First-principles data

When L10 TiGa (+2.4% (001) biaxial strain) is calculated with GGA-PBEsol, the frequency of the lowest Γ-point optical mode (negative values denote imaginary frequencies) is 201.2 cm^-1.
When InGaNAs (P3m1, no. 156) is calculated with PET-MAD-S 1.6 (machine-learned potential), the frequency of the lowest Γ-point optical mode (negative values denote imaginary frequencies) is 27.71 cm^-1.
We ran r²SCAN on cubic KTaO3 (-3% (001) biaxial strain, out-of-plane dimension fixed) and found that its frequency of the lowest Γ-point optical mode (negative values denote imaginary frequencies) is -121.0 cm^-1.
We ran PET-OMat-S (machine-learned potential) on AgNiCu2Al4 (Pmmm, no. 47) and found that its frequency of the lowest Γ-point optical mode (negative values denote imaginary frequencies) is 36.54 cm^-1.